Computed values

With transition-state theory on optB88-vdW//r2SCAN+rVV10, we obtain for the reaction O-H* + HfCp(OMe)3 → O-Hf(C5H5)(OMe)2* + MeOH (HfCp(OMe)3 = (cyclopentadienyl)trimethoxohafnium) on OH-terminated amorphous HfO2 (6.7 OH nm⁻²) (10 Pa gas pressure, 1.19 nm² cell) (remark: r2SCAN+rVV10 missed its lab check on sticking probabilities; includes a surface proton's move; one patch of a glass that a learned potential made) a log10 of the reverse rate constant in s⁻¹ at 250 °C of 13.0.

With transition-state theory on r2SCAN+rVV10, we obtain for the reaction MoCl5 → MoCl4* + Cl* on hydroxylated monoclinic ZrO2(-111) facet bearing 4.5 bridging OH groups per square nanometer (10 Pa gas pressure, 1.33 nm² cell) (remark: this method missed its lab check on sticking probabilities; an unconfirmed saddle; other bonds change too; the saddle may be that of another motion; with estimated vibrations) a log10 of the reverse rate constant in s⁻¹ at 250 °C of 5.9.

Calculations on the reaction MoOCl4 → MoCl4* + O* at a full inhibitor layer of 3-hexyne (bound by hexyne → C6H9* + ½ H2; 3.3 per nm²) on bare Mo(110) (1.54 nm² cell, gas at 10 Pa) with transition-state theory on r2SCAN+rVV10 (remark: not checked against measurements; from a constrained structure, not a true saddle; with estimated vibrations) yield a log10 of the reverse rate constant in s⁻¹ at 400 °C of 10.3.

Calculations on the reaction [C5H7O2]* + Hf(MeCp)2Me(OMe) → Me* + [C5H7O2]Hf(MeCp)2(OMe)* (Hf(MeCp)2Me(OMe) = methoxo(methyl)bis(methylcyclopentadienyl)hafnium) at a full inhibitor layer of acetylacetone (enol) (bound by Hacac → C5H7O2* + ½ H2; 2.7 per nm²) on bare Cu(111) (1.48 nm² cell, gas at 10 Pa) with transition-state theory on rev-vdW-DF2//r2SCAN+rVV10 (remark: not checked against measurements; a product has no bond to the surface, and might desorb; from a constrained structure, not a true saddle; the true top may be higher; with estimated vibrations) yield a log10 of the reverse rate constant in s⁻¹ at 250 °C of -6.8.

With transition-state theory on rev-vdW-DF2//r2SCAN+rVV10, we obtain for the reaction Si(nPr)(OMe)3 → Si(nPr)(OMe)2* + OMe* (Si(nPr)(OMe)3 = trimethoxy(propyl)silane) on clean (001) surface of C54-type TiSi2 (10 Pa gas pressure, 1.57 nm² cell) (remark: this method missed its lab check on sticking probabilities; a lower, reacted state exists; other bonds change too; the slab has a lower form) a log10 of the reverse rate constant in s⁻¹ at 250 °C of 9.8.

With transition-state theory on r2SCAN+rVV10, we obtain for the reaction WF6 → WF5* + F* at a full inhibitor layer of aniline (bound by aniline → C6H6N* + ½ H2; 4.5 per nm²) on clean TiN (100) facet (10 Pa gas pressure, 1.78 nm² cell) (remark: not checked against measurements; from a constrained structure, not a true saddle; other bonds change too; the top may be a constrained point on the way into the layer; with estimated vibrations) a log10 of the reverse rate constant in s⁻¹ at 400 °C of -7.5.

With transition-state theory on optB88-vdW//r2SCAN+rVV10, we obtain for the reaction Ru(C6H6)(chd) → C12H13Ru* + H* (by C-H scission; Ru(C6H6)(chd) = (benzene)(1,3-cyclohexadiene)ruthenium) on Ru(0001) (clean surface) (10 Pa gas pressure, 1.01 nm² cell) (remark: r2SCAN+rVV10 missed its lab check on sticking probabilities; crowded by its periodic images) a log10 of the reverse rate constant in s⁻¹ at 250 °C of 8.6 and a lg of the reactive collision probability at the surface at 250 °C of 0.0.

With transition-state theory on r2SCAN+rVV10, we obtain for the reaction C5HF6O2* + H2 → Hhfac + H* at a full inhibitor layer of hexafluoroacetylacetone (enol) (bound by Hhfac + OH* → C5HO2F6* + H2O; 2.7 per nm²) on OH-terminated amorphous Al2O3 (7.2 OH nm⁻²) (10 Pa gas pressure, 1.11 nm² cell) (remark: this method missed its lab check on layers' densities and losses; one patch of a glass that a learned potential made; the slab has a lower form) a log10 of the reverse rate constant in s⁻¹ at 250 °C of 12.6, an Arrhenius activation energy for product desorption into the gas phase at 250 °C of 0.57 eV, a log10 of the prefactor of desorption of the gaseous product in s⁻¹ at 250 °C of 17.9, a base-10 logarithm of the product desorption rate constant in s⁻¹ at 250 °C of 12.5 and a lg of the reactive collision probability at the surface at 250 °C of -20.2.